Calculated properties

triclinic TaNbS2Cl6 (P-1), compare: mixture; RPBE; volume calculated with the RPBE functional: 39.29 Å3/atom; energy of formation E_f at the RPBE level: -1.198 eV atom⁻¹
MgMnTe2 (Pna21); r2SCAN+rVV10; maximum local moment m_max: 4.36 μB; spontaneous magnetization: 0.00 T; E(lowest non-FM order) − E(FM): -54 meV per magnetic atom
monoclinic Cu2Sb2Si2O11 (C2/m); r2SCAN+D4; volume: 14.9 Å3/atom
trigonal Li3NbO4 (P-3m1); PBEsol; formation energy from the elements: -2.44 eV atom⁻¹
orthorhombic TlIrSe3 (Cmcm); r2SCAN+rVV10; O2 mass uptake (step 1): 3.8 %
monoclinic CrVO5 (Cc); r2SCAN+U; calculated smallest direct gap: 1.83 eV
monoclinic CaPbFe2O6 (C2/m); r2SCAN+rVV10; maximum local moment m_max: 3.88 μB; spontaneous magnetization: 0.00 T; E(lowest non-FM order) − E(FM): -22 meV per magnetic atom
LuIr3B (Pm-3m); r2SCAN; formation energy from the elements: -0.72 eV atom⁻¹
monoclinic FeVO(PO4) (C2/c); r2SCAN+U; spin polarisation of the current along its most favourable direction: 0.0 %; maximum altermagnetic spin splitting: 0.00 eV; average altermagnetic (AM) splitting of opposite-spin bands: 0.000 eV; energy by which the lowest altermagnetic ordering is favored over its best non-AM competitor: -7.9 meV per magnetic atom
rhombohedral Li4Ni3MnO8 (R-3m); r2SCAN; volume: 8.4 Å3/atom
double perovskite Ba2ScTaO6; PBEsol; theoretical density: 7.21 g/cm3
Zn2TeS (P-4m2); DD-RSH-CAM with spin-orbit coupling; calculated bandgap difference (lowest direct − fundamental, DD-RSH-CAM): 0.00 eV
BaFeNiAs2 (I-4m2); r2SCAN; theoretical density: 6.48 g/cm3; formation energy with respect to competing phases: -3 meV per atom; crystal binding energy relative to isolated atoms: 4.14 eV atom⁻¹; electronic density of states at the Fermi level N(EF): 0.60 per eV per atom
KPbVO4 (P21), no spin; r2SCAN; formation energy from the elements: -2.18 eV atom⁻¹
tetragonal UBO4 (I4_1/amd); r2SCAN+U; net magnetization: 0.00 μB per atom
monoclinic NbS2Br2 (C2/m); HSEsol; calculated smallest direct gap: 2.43 eV; theoretical density: 4.15 g/cm3; formation energy with respect to competing phases: -61 meV per atom
hexagonal V4SeS3 (P-6m2); r2SCAN; volume: 16.4 Å3/atom
orthorhombic Ti3NTe (Cmcm); r2SCAN; G: 65 GPa; elastic modulus: 168 GPa
tetragonal Ra4BiAsO (I4mm); the RPA on the volume (on PBEsol's orbitals); V0 (RPA): 38.23 Å3/atom
hexagonal Zr2SiC (P6_3/mmc); r2SCAN; formation energy from the elements: -0.84 eV atom⁻¹
cubic TaB (Fm-3m); PBE; theoretical density: 13.11 g/cm3; crystal binding energy relative to isolated atoms: 7.86 eV atom⁻¹; electronic density of states at the Fermi level N(EF): 0.17 per eV per atom [expt.: TaB (orthorhombic, Cmcm): density 14.2 g/cm³ (298 K)]
rhombohedral Zr2CoAl3 (R-3m); r2SCAN; G: 96 GPa; elastic modulus: 229 GPa
trigonal BaV3S6 (P-31m); r2SCAN (remark: the magnetic order is undecided); maximum local moment m_max: 1.60 μB; spontaneous magnetization: 0.25 T; absolute spin polarisation at the Fermi level: 100 %; E(lowest non-FM order) − E(FM): 1 meV per magnetic atom
YCo3 (R-3m); r2SCAN; formation energy from the elements: -0.09 eV atom⁻¹